DFT results

According to HSE06, a defect pair of Zr-site Sc and O-site F in baddeleyite (ZrO2) (charge +1, spin 1/2, on the O site with 3 Zr at a mean 2.09 Å, about C1 symmetry, nucleus: O with 3 Zr at 2.05 to 2.17 Å, 2.74 Å from the atom with the most spin) has a principal ¹⁷O hyperfine value (smallest in size) of 0.86 MHz, a principal ¹⁷O hyperfine value (middle in size) of 1.05 MHz, a principal ¹⁷O hyperfine value (largest in size) of -20.0 MHz and a core-polarization part of the isotropic ¹⁷O hyperfine coupling of 5.83 MHz. According to HSE06, Hf-site Pd in baddeleyite-type HfO2 (charge +1, spin 1/2, about C1 symmetry, nucleus: O with 3 Hf at 2.03 to 2.16 Å, 2.94 Å from the atom with the most spin) has a principal ¹⁷O hyperfine value (smallest in size) of 0.53 MHz, a principal ¹⁷O hyperfine value (middle in size) of 0.81 MHz, a principal ¹⁷O hyperfine value (largest in size) of -13.9 MHz and a core-polarization part of the isotropic ¹⁷O hyperfine coupling of 3.97 MHz. At the HSE06 level, a defect pair of O-site N and Si-site Al in hafnon (HfSiO4) (charge +1, spin 1/2, about C1 symmetry, nucleus: O with 1 Si at 1.60 Å and 2 Hf at 2.13 to 2.33 Å, 2.49 Å from the atom with the most spin) (remark: this charge is never the stable one) shows a principal ¹⁷O hyperfine value (smallest in size) of -0.05 MHz, a principal ¹⁷O hyperfine value (middle in size) of -0.34 MHz, a principal ¹⁷O hyperfine value (largest in size) of -26.5 MHz and a core-polarization part of the isotropic ¹⁷O hyperfine coupling of 7.14 MHz. At the HSE06 level, a defect pair of an O monovacancy and O-site F in alpha-quartz GeO2 (charge 0, spin 1/2, about C1 symmetry, nucleus: O with 2 Ge at 1.73 to 1.78 Å, 1.78 Å from the atom with the most spin, the lower in isotropic coupling's size of 2 such) (remark: this charge is never the stable one) shows a principal ¹⁷O hyperfine value (smallest in size) of -19.7 MHz, a principal ¹⁷O hyperfine value (middle in size) of -20.5 MHz, a principal ¹⁷O hyperfine value (largest in size) of -44.5 MHz and a core-polarization part of the isotropic ¹⁷O hyperfine coupling of 6.11 MHz. At the HSE06 level, F on O's site next to F on O's site in ZrSiO4 (I41/amd) (charge +1, spin 1/2, about C2 symmetry, nucleus: O with 1 Si at 1.64 Å and 2 Zr at 2.14 to 2.33 Å, 2.33 Å from the atom with the most spin, mean of 2 alike) (remark: this charge is never the stable one) shows a principal ¹⁷O hyperfine value (smallest in size) of -1.11 MHz, a principal ¹⁷O hyperfine value (middle in size) of 1.86 MHz, a principal ¹⁷O hyperfine value (largest in size) of 2.05 MHz and a core-polarization part of the isotropic ¹⁷O hyperfine coupling of 0.17 MHz. According to HSE06, C on Al's site next to F on O's site in α-Al2O3 (R-3c) (charge +3, spin 1/2, about C1 symmetry, nucleus: O with 3 Al at 1.88 to 2.00 Å, with the most spin) has a principal ¹⁷O hyperfine value (smallest in size) of 65.6 MHz, a principal ¹⁷O hyperfine value (middle in size) of 65.9 MHz, a principal ¹⁷O hyperfine value (largest in size) of -289 MHz and a core-polarization part of the isotropic ¹⁷O hyperfine coupling of 99.5 MHz. According to HSE06, a defect pair of Mg-site Na and O-site N in rock-salt MgO (charge +3, spin 1/2, about C1 symmetry, nucleus: O with 1 N at 1.36 Å, 3 Mg at 2.12 to 2.34 Å and 1 Na at 2.21 Å, 1.36 Å from the atom with the most spin) has a principal ¹⁷O hyperfine value (smallest in size) of 11.3 MHz, a principal ¹⁷O hyperfine value (middle in size) of 13.7 MHz, a principal ¹⁷O hyperfine value (largest in size) of -80.5 MHz and a core-polarization part of the isotropic ¹⁷O hyperfine coupling of 23.6 MHz. At the HSE06 level, a defect pair of H in an interstitial position and H in an interstitial position in C-type Y2O3 (charge +1, spin 1/2, about C1 symmetry, nucleus: O with 4 Y at 2.26 to 2.33 Å and 1 H at 2.40 Å, 2.4 Å from the atom with the most spin) (remark: this charge is never the stable one) shows a principal ¹⁷O hyperfine value (smallest in size) of -6.11 MHz, a principal ¹⁷O hyperfine value (middle in size) of -6.25 MHz, a principal ¹⁷O hyperfine value (largest in size) of -41.8 MHz and a core-polarization part of the isotropic ¹⁷O hyperfine coupling of 9.97 MHz. At the HSE06 level, Mn on La's site in hexagonal La2O3 (P-3m1) (charge +2, spin 1, about C3v symmetry, nucleus: O with 1 Mn at 1.73 Å and 3 La at 2.46 Å, 1.73 Å from the atom with the most spin) shows a principal ¹⁷O hyperfine value (smallest in size) of -11.6 MHz, a principal ¹⁷O hyperfine value (middle in size) of -11.6 MHz, a principal ¹⁷O hyperfine value (largest in size) of 11.9 MHz and a core-polarization part of the isotropic ¹⁷O hyperfine coupling of 3.29 MHz. At the HSE06 level, Ti-site Tc in rutile TiO2 (P4_2/mnm, #136) (charge 0, spin 3/2, about D2h symmetry, nucleus: O with 2 Ti at 1.94 to 1.96 Å and 1 Tc at 1.99 Å, 1.99 Å from the atom with the most spin, mean of 4 alike) shows a principal ¹⁷O hyperfine value (smallest in size) of -1.67 MHz, a principal ¹⁷O hyperfine value (middle in size) of -3.65 MHz, a principal ¹⁷O hyperfine value (largest in size) of 4.94 MHz and a core-polarization part of the isotropic ¹⁷O hyperfine coupling of 2.66 MHz. According to HSE06, a defect pair of H in an interstitial position and Hf-site Al in HfZrO4 (Pc, #7) (polar orthorhombic phase, Hf and Zr in alternate (001) planes, charge +1, spin 1/2, about C1 symmetry, nucleus: O with 2 Hf at 2.06 to 2.13 Å and 1 Zr at 2.19 Å, 2.59 Å from the atom with the most spin) (remark: a lower, rearranged state exists) has a principal ¹⁷O hyperfine value (smallest in size) of 1.37 MHz, a principal ¹⁷O hyperfine value (middle in size) of 1.74 MHz, a principal ¹⁷O hyperfine value (largest in size) of -39.6 MHz and a core-polarization part of the isotropic ¹⁷O hyperfine coupling of 11.6 MHz. At the HSE06 level, Ti-site W in antiferrodistortive SrTiO3 (charge +1, spin 1/2, about C1 symmetry, nucleus: O with 1 W at 1.94 Å, 1 Ti at 2.01 Å and 2 Sr at 2.72 to 2.74 Å, 1.94 Å from the atom with the most spin) (remark: some of the distortion may be the host's own) shows a principal ¹⁷O hyperfine value (smallest in size) of -4.51 MHz, a principal ¹⁷O hyperfine value (middle in size) of 5.96 MHz, a principal ¹⁷O hyperfine value (largest in size) of 6.93 MHz and a core-polarization part of the isotropic ¹⁷O hyperfine coupling of 1.34 MHz. According to HSE06, a defect pair of O-site S and Si-site Ga in α-quartz SiO2 (P3_221, #154) (charge +2, spin 1/2, about C1 symmetry, nucleus: O with 2 Si at 1.59 to 1.63 Å, 3.85 Å from the atom with the most spin) has a principal ¹⁷O hyperfine value (smallest in size) of -2.34 MHz, a principal ¹⁷O hyperfine value (middle in size) of -2.43 MHz, a principal ¹⁷O hyperfine value (largest in size) of -4.42 MHz and a core-polarization part of the isotropic ¹⁷O hyperfine coupling of 0.36 MHz. According to HSE06, a defect pair of Ga-site Fe and O-site F in monoclinic Ga2O3 (charge 0, spin 2, on the O site with 3 Ga at a mean 1.91 Å and the Ga site with 6 O at a mean 2.00 Å, about C1 symmetry, nucleus: O with 2 Ga at 1.81 to 1.82 Å and 1 Fe at 1.98 Å, 1.98 Å from the atom with the most spin) has a principal ¹⁷O hyperfine value (smallest in size) of -10.4 MHz, a principal ¹⁷O hyperfine value (middle in size) of -12.0 MHz, a principal ¹⁷O hyperfine value (largest in size) of -14.4 MHz and a core-polarization part of the isotropic ¹⁷O hyperfine coupling of 1.32 MHz. At the HSE06 level, a defect pair of Zn-site Na and Zn-site Ag in wurtzite ZnO (charge -1, spin 1/2, about Cs symmetry, nucleus: O with 4 Zn at 1.96 to 1.98 Å, 4.9 Å from the atom with the most spin, mean of 2 alike) (remark: sensitive to the k-mesh) shows a principal ¹⁷O hyperfine value (smallest in size) of -0.61 MHz, a principal ¹⁷O hyperfine value (middle in size) of -0.66 MHz, a principal ¹⁷O hyperfine value (largest in size) of -5.01 MHz and a core-polarization part of the isotropic ¹⁷O hyperfine coupling of 1.11 MHz. According to HSE06, a defect pair of In-site Mg and In-site Hf in bixbyite In2O3 (charge +1, spin 1/2, on the In site with 6 O at a mean 2.18 Å and the In site with 6 O at a mean 2.19 Å, about C1 symmetry, nucleus: O with 1 Mg at 2.18 Å and 2 In at 2.19 to 2.29 Å, with the most spin) has a principal ¹⁷O hyperfine value (smallest in size) of 72.3 MHz, a principal ¹⁷O hyperfine value (middle in size) of 74.0 MHz, a principal ¹⁷O hyperfine value (largest in size) of -276 MHz and a core-polarization part of the isotropic ¹⁷O hyperfine coupling of 100 MHz.